Calculated properties

Formula, System, Method, Result
gaseous InCl2(OCH2CF3)⁻, "doublet, anion of: dichloro(2,2,2-trifluoroethoxo)indium", ωB97X-D3(BJ), shortest In–Cl bond length (central atom to ligand) 2.428 Å; longest In–Cl distance from the central atom to a ligand 2.444 Å; In–O interatomic distance 2.071 Å; Cl–In–Cl angle 109 deg; smallest Cl–In–O bond angle 102 deg; largest ∠Cl–In–O 105 deg
gaseous InCl3(NHMe2)⁺, "doublet, in loosely held pieces, cation of: trichloro(dimethylamine)indium", ωB97X-D3(BJ), distance between the closest pair of indium and chlorine atoms 2.246 Å; In–N interatomic distance 4.148 Å
gaseous InCl3(OMe2), -, PBE0-D3(BJ), "shortest center-to-ligand In-Cl distance 2.318 Å; d_max(In-Cl), center to ligand 2.329 Å; interatomic distance between the central indium atom and the oxygen atom of the ligand 2.258 Å; IAO net atomic charge on the central indium atom 1.00 e; net Bader charge on the In center 1.70 e"
gaseous InCl2(SMe), name: dichloro(methanethiolato)indium, ωB97X-D3(BJ), shortest In–Cl bond length (central atom to ligand) 2.294 Å; longest In–Cl distance from the central atom to a ligand 2.307 Å; In–S interatomic distance 2.327 Å; Cl–In–Cl angle 116 deg; smallest Cl–In–S bond angle 119 deg; largest ∠Cl–In–S 125 deg